Calculated properties

Formula; Space group; System; Theory; Remark; Result
Sc2ZrPd; P4/mmm; -; TM; -; "density of states within about 0.2 eV of the Fermi level 1.119 states/eV per atom; mean Fermi velocity 2.921 10⁵ m/s"
IrRh2In4; R-3m; (10-11) surface, 3.8 Å film; HSE06; -; density of states within about 0.2 eV of the Fermi level 0.474 states/eV per atom
Mg3Au2In; P4/mmm; (101) slab, 9.5 Å thick film; HSE06; doubtful; density of states within about 0.2 eV of the Fermi level 0.290 states/eV per atom
Pd5Zn2Al; I4/mmm; (100) slab, 4.0 Å thick film; PBEsol; -; density of states within about 0.2 eV of the Fermi level 0.430 states/eV per atom
CaNiSb2; P4/nmm; (100) slab, 4.3 Å thick film; HSE06; doubtful; density of states within about 0.2 eV of the Fermi level 0.370 states/eV per atom
Mo2Zn; -; (10-10)-cut slab, approximately 12 Å thick, {211} in cubic notation, with aluminum replacing the outermost molybdenum; r²SCAN; -; density of states within about 0.2 eV of the Fermi level 0.317 states/eV per atom
ZrPd2Si2; Cmc21; (010) slab, 22.4 Å thick film; GAM; -; density of states within about 0.2 eV of the Fermi level 0.453 states/eV per atom
Sc5Zn4Al; P4/mmm; (101) slab, 13.0 Å thick film; PBEsol; -; density of states within about 0.2 eV of the Fermi level 0.981 states/eV per atom
CaZnAl; Imm2; -; PBEsol; -; "density of states within about 0.2 eV of the Fermi level 0.431 states/eV per atom; shear modulus (Hill average) 38.14 GPa; Young's modulus (Hill average) 92.51 GPa; Poisson's ratio (Hill average) 0.213; longitudinal speed of sound in a polycrystal 5.474 km/s; transverse speed of sound in a polycrystal 3.306 km/s"
FePt2Zn; P4/mmm; (110) slab, 3.9 Å thick film; WC; -; "density of states within about 0.2 eV of the Fermi level 0.785 states/eV per atom; largest spin moment on one atom 2.959 μB"
Pd5BiSe2; I4/mmm; sheet, 1 layer; r²SCAN-L; -; density of states within about 0.2 eV of the Fermi level 0.588 states/eV per atom
Ta4Au; -; (001)-cut slab, approximately 11 Å thick, {110} in cubic notation, with vanadium replacing the outermost tantalum; BLYP; -; density of states within about 0.2 eV of the Fermi level 1.431 states/eV per atom
MgTiZn; P4/nmm; (001) surface, 10.3 Å film; HSE06; -; density of states within about 0.2 eV of the Fermi level 0.351 states/eV per atom
Pd3Au3Cu2; Immm; (100) slab, 3.9 Å thick film; PBEsol; -; density of states within about 0.2 eV of the Fermi level 0.660 states/eV per atom
Sc3NiZn2; Cmmm; (010) surface, 6.9 Å film; r²SCAN; -; density of states within about 0.2 eV of the Fermi level 1.111 states/eV per atom
Mg4RhAu2Ag; R-3m; -; optPBE-vdW; -; density of states within about 0.2 eV of the Fermi level 0.330 states/eV per atom
Sc5Bi4Se; -; (001)-cut slab, slab thickness of about 15 Å, surface indexed in the ordered cell; BLYP; -; density of states within about 0.2 eV of the Fermi level 0.314 states/eV per atom
V2CuGa; P21/m; (001) slab, 8.3 Å thick film; HSE06; -; density of states within about 0.2 eV of the Fermi level 0.672 states/eV per atom
GdCoSi3; I4mm; (100) slab, 8.1 Å thick film; PBEsol; -; "density of states within about 0.2 eV of the Fermi level 0.508 states/eV per atom; spin polarisation near the Fermi level -1.37 %; largest spin moment on one atom 6.940 μB"
ordered NiGa0.8Al0.2; P4/mmm; (110) slab, 6.1 Å thick film; HSEsol; -; density of states within about 0.2 eV of the Fermi level 0.407 states/eV per atom
Zr2In; P63/mmc; -; vdW-DF3-opt1; -; density of states within about 0.2 eV of the Fermi level 1.081 states/eV per atom
Au2Ga5; C2/c; (001) slab, 9.8 Å thick film; PBEsol; -; density of states within about 0.2 eV of the Fermi level 0.330 states/eV per atom
Hf2Zr2N3; C2/m; -; r²SCAN+D3(BJ)-ATM; -; density of states within about 0.2 eV of the Fermi level 0.358 states/eV per atom
Ti2VSn2S10; C2/m; 2D sheet, 2-layer slab; rVV10; -; "density of states within about 0.2 eV of the Fermi level 0.262 states/eV per atom; spin polarisation near the Fermi level 92.42 %; largest spin moment on one atom 0.939 μB"
HfCo6Zn5; -; (010)-cut slab, approximately 12 Å thick, {110} in cubic notation, with indium replacing the outermost zinc; HISS; -; density of states within about 0.2 eV of the Fermi level 0.257 states/eV per atom
NbMo2; I4/mmm; -; LDA; -; "density of states within about 0.2 eV of the Fermi level 0.489 states/eV per atom; mean Fermi velocity 7.637 10⁵ m/s"
Mn3Co3Si2; R3m; (11-20) surface, 7.9 Å film; r²SCAN; -; "density of states within about 0.2 eV of the Fermi level 0.289 states/eV per atom; spin polarisation near the Fermi level 56.38 %; largest spin moment on one atom 3.909 μB"
Nb2MoGe6; C222; (001) slab, 20.1 Å thick film; r²SCAN; -; density of states within about 0.2 eV of the Fermi level 0.499 states/eV per atom
V4Pt; R-3m; (10-11) slab, 3.5 Å thick film; PBEsol; -; density of states within about 0.2 eV of the Fermi level 1.216 states/eV per atom
IrNiCu2; P4mm; (110) slab, 9.2 Å thick film; r²SCAN+rVV10; -; density of states within about 0.2 eV of the Fermi level 1.184 states/eV per atom
BaCuSi; P4/nmm; (100) slab, 10.4 Å thick film; PBEsol; -; density of states within about 0.2 eV of the Fermi level 0.491 states/eV per atom
YNi2Al2; I4/mmm; (100) slab, 4.0 Å thick film; HSE06; -; density of states within about 0.2 eV of the Fermi level 0.484 states/eV per atom